DFT results

When Zn interface diffusion at the Cu(111) ∥ β-Si₃N₄(0001) CSL interface (9:1 surface unit cells, twist angle 0°, in-plane strain in Si₃N₄ of -0.3% and -0.3%) is calculated with PBEsol (remark: the same calculation in r2SCAN missed its lab check; an idealized interface; may depend on the cell's width), the activation energy in the easiest direction minus the bulk value is -0.22 eV and the E_a,gb(min) − E_a,bulk + ΔE_seg is -0.35 eV.
When Ag diffusion along the coincidence interface of Cu(111) with Ti(0001) (4:3 surface unit cells, twist angle 30°, in-plane strain in Ti of -0.6% and -0.6%) is calculated with PBEsol (remark: the same calculation in r2SCAN missed its lab check; an idealized interface; may depend on the cell's width), the activation energy in the easiest direction minus the bulk value is -0.46 eV and the E_a,gb(min) − E_a,bulk + ΔE_seg is -0.58 eV.